First-principles data

At the DFT-r2SCAN level, Ti₂NbRh₃ [P4/mmm, No. 123] shows a reflectance (λ = 450 nm) of 51 %, a reflectance (λ = 550 nm) of 53 %, a reflectance (λ = 633 nm) of 57 % and a reflectance (λ = 650 nm) of 57 %.
According to r2SCAN+U, Ca₂MnTaO₆ [P1̄, No. 2] has a separation of the two highest valence bands in the VBM spin channel of 0.01 eV.
According to r2SCAN+rVV10, UBrCl₄ [P1̄, No. 2] has a mean atomic volume of 30.6 Å^3/atom.
At the DFT-r2SCAN level, NaCuF₂ [R3̄m, No. 166] shows a NN Cu–F separation of 1.81 Å and a NN Na–F separation of 2.24 Å.
At the DFT-r2SCAN level, CaRu₂Ge₂ [I4/mmm, No. 139] shows an elastic constant C11 of 201 GPa, an elastic constant C12 of 75.2 GPa, an elastic constant C13 of 79.1 GPa, an elastic constant C33 of 154 GPa, an elastic constant C44 of 50.7 GPa and an elastic constant C66 of 77.1 GPa.
At the DFT-r2SCAN level, CsRbZrF₆ [P3̄1c, No. 163] shows an EFG tensor eigenvalue V_zz for Cs of 6.36 ×10²¹ V/m², a Cs quadrupolar asymmetry parameter η_Q of 0.00, a magnitude of C_Q(Cs) of 0.527 MHz, a frequency of the uppermost Cs NQR line of 0.113 MHz, an EFG tensor eigenvalue V_zz for Rb of 4.22 ×10²¹ V/m² and a Rb quadrupolar asymmetry parameter η_Q of 0.00.
According to DFT-r2SCAN, Mg₂Al₅ [C2/c, No. 15] has a reflectance (λ = 450 nm) of 91 %, a reflectance (λ = 550 nm) of 91 %, a reflectance (λ = 633 nm) of 90 % and a reflectance (λ = 650 nm) of 90 %.
At the DFT-r2SCAN level, CaZn₂Al₂ [P4/nmm, No. 129] shows an unscreened intraband plasma energy of 6.16 eV, a lowest principal unscreened plasma frequency of 6.06 eV, a position of the lowest plasmon resonance of 13.03 eV, a solar absorptivity of the opaque material of 37 %, a visible light transmittance of a 10 nm film of 20 % and a spectral extent of optical hyperbolicity of 0.00 eV.